Within DFT (PBEsol), Zr₂AlSb₃ (space group No. 115) is found to have an elastic stiffness c33 of 189.3 GPa, an elastic stiffness c44 of 64.21 GPa, a Drude ħω_p (rms average over x, y and z) of 3.661 eV, an in-plane Drude plasma frequency of 4.345 eV, an intraband plasma frequency ωp (E ∥ c) of 1.566 eV and a ρ × λ (directional average) of 22.47 10⁻¹⁶ Ω m².
Ba₂P (space group No. 141) was studied in GAM, where its elastic stiffness c33 equals 18.97 GPa, its elastic stiffness c44 equals 8.70 GPa, its Voigt-Reuss-Hill Poisson ratio ν_VRH equals 0.258, its polycrystalline longitudinal elastic wave velocity vl equals 2.979 km s⁻¹, its S-wave velocity of the polycrystalline material equals 1.702 km s⁻¹ and its Debye temperature (elastic) equals 153.4 K.
Within DFT (r2SCAN), HfTe₄ (space group No. 124) is found to have an elastic stiffness c33 of 77.45 GPa, an elastic stiffness c44 of 15.16 GPa, a Voigt-Reuss-Hill Poisson ratio ν_VRH of 0.188, a polycrystalline longitudinal elastic wave velocity vl of 2.951 km s⁻¹, a S-wave velocity of the polycrystalline material of 1.829 km s⁻¹ and a Debye temperature (elastic) of 188.7 K.
Within DFT (PBEsol), Sr₂GeSe₃ (space group No. 164) is found to have an elastic stiffness c33 of 81.49 GPa, an elastic stiffness c44 of 43.84 GPa, a Voigt-Reuss-Hill Poisson ratio ν_VRH of 0.249, a polycrystalline longitudinal elastic wave velocity vl of 4.320 km s⁻¹, a S-wave velocity of the polycrystalline material of 2.496 km s⁻¹ and a Debye temperature (elastic) of 274.4 K.
Within DFT (PBEsol), Y₃Pt₂Zn (space group No. 123) is found to have an elastic stiffness c33 of 135.4 GPa, an elastic stiffness c44 of 42.15 GPa, a Voigt-Reuss-Hill Poisson ratio ν_VRH of 0.315, a polycrystalline longitudinal elastic wave velocity vl of 3.997 km s⁻¹, a S-wave velocity of the polycrystalline material of 2.078 km s⁻¹ and a Debye temperature (elastic) of 251.3 K.
ScIn4N5 (space group I-4m2) was studied in DFT (PBEsol), where its elastic stiffness c33 equals 168.7 GPa, its elastic stiffness c44 equals 72.11 GPa, its Voigt-Reuss-Hill Poisson ratio ν_VRH equals 0.341, its polycrystalline longitudinal elastic wave velocity vl equals 5.695 km s⁻¹, its S-wave velocity of the polycrystalline material equals 2.800 km s⁻¹ and its Debye temperature (elastic) equals 377.7 K.
Co₂ZrGe₂ (space group No. 139) was studied in hybrid DFT (HSE06), where its elastic stiffness c33 equals 318.4 GPa, its elastic stiffness c44 equals 103.7 GPa, its Voigt-Reuss-Hill Poisson ratio ν_VRH equals 0.263, its polycrystalline longitudinal elastic wave velocity vl equals 6.215 km s⁻¹, its S-wave velocity of the polycrystalline material equals 3.524 km s⁻¹ and its Debye temperature (elastic) equals 481.7 K.
PtPbBiO₆ (space group No. 149) was studied in DFT (PBEsol), where its elastic stiffness c33 equals 73.99 GPa, its elastic stiffness c44 equals 46.05 GPa, its Voigt-Reuss-Hill Poisson ratio ν_VRH equals 0.283, its polycrystalline longitudinal elastic wave velocity vl equals 3.902 km s⁻¹, its S-wave velocity of the polycrystalline material equals 2.145 km s⁻¹ and its Debye temperature (elastic) equals 295.3 K.
LaPd₄Ag₂ (space group No. 139) was studied in DFT (PBEsol), where its elastic stiffness c33 equals 198.3 GPa, its elastic stiffness c44 equals 34.57 GPa, its Voigt-Reuss-Hill Poisson ratio ν_VRH equals 0.373, its polycrystalline longitudinal elastic wave velocity vl equals 4.184 km s⁻¹, its S-wave velocity of the polycrystalline material equals 1.885 km s⁻¹ and its Debye temperature (elastic) equals 243.1 K.
Pd₂Tl₃ (space group No. 164) was studied in DFT (PBEsol), where its elastic stiffness c33 equals 154.1 GPa, its elastic stiffness c44 equals 25.46 GPa, its Voigt-Reuss-Hill Poisson ratio ν_VRH equals 0.366, its polycrystalline longitudinal elastic wave velocity vl equals 3.008 km s⁻¹, its S-wave velocity of the polycrystalline material equals 1.382 km s⁻¹ and its Debye temperature (elastic) equals 166.6 K.
ZrSiC₂ (space group No. 156) was studied in DFT (PBEsol), where its elastic stiffness c33 equals 226.0 GPa, its elastic stiffness c44 equals 32.50 GPa, its Voigt-Reuss-Hill Poisson ratio ν_VRH equals 0.357, its polycrystalline longitudinal elastic wave velocity vl equals 7.200 km s⁻¹, its S-wave velocity of the polycrystalline material equals 3.396 km s⁻¹ and its Debye temperature (elastic) equals 481.7 K.
Within hybrid DFT (HSE06), BaAl₂Cd₂ (space group No. 139) is found to have an elastic stiffness c33 of 68.92 GPa, an elastic stiffness c44 of 12.57 GPa, a Voigt-Reuss-Hill Poisson ratio ν_VRH of 0.320, a polycrystalline longitudinal elastic wave velocity vl of 3.546 km s⁻¹, a S-wave velocity of the polycrystalline material of 1.823 km s⁻¹ and a Debye temperature (elastic) of 205.0 K.
Within DFT (PBEsol), GeSn₁₀C (space group No. 156) is found to have an elastic stiffness c33 of 91.97 GPa, an elastic stiffness c44 of 19.69 GPa, a Voigt-Reuss-Hill Poisson ratio ν_VRH of 0.312, a theoretical Vickers hardness (Hv, empirical model) of 3.007 GPa, a polycrystalline longitudinal elastic wave velocity vl of 3.562 km s⁻¹ and a S-wave velocity of the polycrystalline material of 1.862 km s⁻¹.
Within hybrid DFT (HSE06), LaZrAu₂Ge₂ (space group No. 164) is found to have an elastic stiffness c33 of 114.9 GPa, an elastic stiffness c44 of 48.69 GPa, a Voigt-Reuss-Hill Poisson ratio ν_VRH of 0.319, a polycrystalline longitudinal elastic wave velocity vl of 4.020 km s⁻¹, a S-wave velocity of the polycrystalline material of 2.074 km s⁻¹ and a Debye temperature (elastic) of 250.1 K.
Ti₃MoC₄ (space group No. 166) was studied in hybrid DFT (HSE06), where its elastic stiffness c33 equals 581.6 GPa, its elastic stiffness c44 equals 224.6 GPa, its Voigt-Reuss-Hill Poisson ratio ν_VRH equals 0.204, its polycrystalline longitudinal elastic wave velocity vl equals 10.02 km s⁻¹, its S-wave velocity of the polycrystalline material equals 6.112 km s⁻¹ and its Debye temperature (elastic) equals 933.8 K.
Cd₃ZnSTe₃ (space group No. 160) was studied in DFT (PBEsol), where its elastic stiffness c33 equals 80.83 GPa, its elastic stiffness c44 equals 13.94 GPa, its Voigt-Reuss-Hill Poisson ratio ν_VRH equals 0.344, its polycrystalline longitudinal elastic wave velocity vl equals 3.496 km s⁻¹, its S-wave velocity of the polycrystalline material equals 1.704 km s⁻¹ and its Debye temperature (elastic) equals 183.3 K.
Zr₂PtS₃Se₃ (space group No. 156) was studied in rVV10, where its elastic stiffness c33 equals 40.99 GPa, its elastic stiffness c44 equals 12.90 GPa and its Voigt-Reuss-Hill Poisson ratio ν_VRH equals 0.244.
Mg₄IrNiIn₂ (space group No. 187) was studied in DFT (PBEsol), where its elastic stiffness c33 equals 123.0 GPa, its elastic stiffness c44 equals 25.88 GPa, its Voigt-Reuss-Hill Poisson ratio ν_VRH equals 0.335, its polycrystalline longitudinal elastic wave velocity vl equals 4.375 km s⁻¹, its S-wave velocity of the polycrystalline material equals 2.180 km s⁻¹ and its Debye temperature (elastic) equals 274.5 K.
Within DFT (PBEsol), YCuInAl₄ (space group No. 123) is found to have an elastic stiffness c33 of 132.7 GPa, an elastic stiffness c44 of 15.41 GPa, a Voigt-Reuss-Hill Poisson ratio ν_VRH of 0.333, a polycrystalline longitudinal elastic wave velocity vl of 5.026 km s⁻¹, a S-wave velocity of the polycrystalline material of 2.516 km s⁻¹ and a Debye temperature (elastic) of 317.5 K.
Within hybrid DFT (HSE06), IrAlF₆ (space group No. 148) is found to have an elastic stiffness c33 of 113.1 GPa, an elastic stiffness c44 of 73.52 GPa, a Voigt-Reuss-Hill Poisson ratio ν_VRH of 0.129, a polycrystalline longitudinal elastic wave velocity vl of 4.153 km s⁻¹, a S-wave velocity of the polycrystalline material of 2.711 km s⁻¹ and a Debye temperature (elastic) of 388.6 K.
Within DFT (PBEsol), HfTiP (space group No. 189) is found to have an elastic stiffness c33 of 284.4 GPa, an elastic stiffness c44 of 125.3 GPa, a Voigt-Reuss-Hill Poisson ratio ν_VRH of 0.252, a polycrystalline longitudinal elastic wave velocity vl of 5.853 km s⁻¹, a S-wave velocity of the polycrystalline material of 3.371 km s⁻¹ and a Debye temperature (elastic) of 445.7 K.
Within DFT (PBEsol), VMoC (space group No. 157) is found to have an elastic stiffness c33 of 461.4 GPa, an elastic stiffness c44 of 163.0 GPa, a Voigt-Reuss-Hill Poisson ratio ν_VRH of 0.282, a polycrystalline longitudinal elastic wave velocity vl of 7.984 km s⁻¹, a S-wave velocity of the polycrystalline material of 4.400 km s⁻¹ and a Debye temperature (elastic) of 648.3 K.
Within DFT (PBEsol), Si₁₃C (space group No. 119) is found to have an elastic stiffness c33 of 166.2 GPa, an elastic stiffness c44 of 75.68 GPa, a Voigt-Reuss-Hill Poisson ratio ν_VRH of 0.243, a theoretical Vickers hardness (Hv, empirical model) of 9.446 GPa, a polycrystalline longitudinal elastic wave velocity vl of 8.715 km s⁻¹ and a S-wave velocity of the polycrystalline material of 5.076 km s⁻¹.
Within N12, Al₃N₂P (space group No. 119) is found to have an elastic stiffness c33 of 167.2 GPa, an elastic stiffness c44 of 97.24 GPa, a Voigt-Reuss-Hill Poisson ratio ν_VRH of 0.297, a theoretical Vickers hardness (Hv, empirical model) of 10.95 GPa, a polycrystalline longitudinal elastic wave velocity vl of 9.073 km s⁻¹ and a S-wave velocity of the polycrystalline material of 4.871 km s⁻¹.
As₂SSe₂ (space group No. 166) was studied in DFT-LDA, where its elastic stiffness c33 equals 46.08 GPa, its elastic stiffness c44 equals 23.50 GPa, its Voigt-Reuss-Hill Poisson ratio ν_VRH equals 0.231, its polycrystalline longitudinal elastic wave velocity vl equals 4.074 km s⁻¹, its S-wave velocity of the polycrystalline material equals 2.411 km s⁻¹ and its Debye temperature (elastic) equals 288.5 K.
Within DFT (PBEsol), Hf₃RuIn₂ (space group No. 123) is found to have an elastic stiffness c33 of 171.3 GPa, an elastic stiffness c44 of 34.89 GPa, a Drude ħω_p (rms average over x, y and z) of 3.575 eV, an in-plane Drude plasma frequency of 3.803 eV, an intraband plasma frequency ωp (E ∥ c) of 3.066 eV and a ρ × λ (directional average) of 14.93 10⁻¹⁶ Ω m².
HfZnIn₂ (space group No. 123) was studied in hybrid DFT (HSE06), where its elastic stiffness c33 equals 167.5 GPa, its elastic stiffness c44 equals 51.41 GPa, its Voigt-Reuss-Hill Poisson ratio ν_VRH equals 0.262, its polycrystalline longitudinal elastic wave velocity vl equals 4.057 km s⁻¹, its S-wave velocity of the polycrystalline material equals 2.305 km s⁻¹ and its Debye temperature (elastic) equals 281.5 K.
TiVRu₂Si₄ (space group No. 123) was studied in DFT (PBEsol), where its elastic stiffness c33 equals 313.3 GPa, its elastic stiffness c44 equals 52.94 GPa, its Voigt-Reuss-Hill Poisson ratio ν_VRH equals 0.362, its polycrystalline longitudinal elastic wave velocity vl equals 6.628 km s⁻¹, its S-wave velocity of the polycrystalline material equals 3.085 km s⁻¹ and its Debye temperature (elastic) equals 441.6 K.
GaAl₅As₅Sb (space group No. 156) was studied in DFT (PBEsol), where its elastic stiffness c33 equals 133.4 GPa, its elastic stiffness c44 equals 32.89 GPa, its Voigt-Reuss-Hill Poisson ratio ν_VRH equals 0.267, its theoretical Vickers hardness (Hv, empirical model) equals 5.599 GPa, its polycrystalline longitudinal elastic wave velocity vl equals 5.348 km s⁻¹ and its S-wave velocity of the polycrystalline material equals 3.016 km s⁻¹.
Within rVV10, SnPt₃S₈ (space group No. 164) is found to have an elastic stiffness c33 of 34.50 GPa, an elastic stiffness c44 of 17.60 GPa and a Voigt-Reuss-Hill Poisson ratio ν_VRH of 0.248.
YIrCoSi₂ (space group No. 119) was studied in DFT (PBEsol), where its elastic stiffness c33 equals 292.1 GPa, its elastic stiffness c44 equals 110.4 GPa, its Drude ħω_p (rms average over x, y and z) equals 4.089 eV, its in-plane Drude plasma frequency equals 3.478 eV, its intraband plasma frequency ωp (E ∥ c) equals 5.096 eV and its ρ × λ (directional average) equals 15.39 10⁻¹⁶ Ω m².
Mg3Y2Sc (space group P4/mmm) was studied in DFT (PBEsol), where its elastic stiffness c33 equals 58.44 GPa, its elastic stiffness c44 equals 43.05 GPa, its Drude ħω_p (rms average over x, y and z) equals 3.533 eV, its in-plane Drude plasma frequency equals 3.619 eV, its intraband plasma frequency ωp (E ∥ c) equals 3.355 eV and its ρ × λ (directional average) equals 12.29 10⁻¹⁶ Ω m².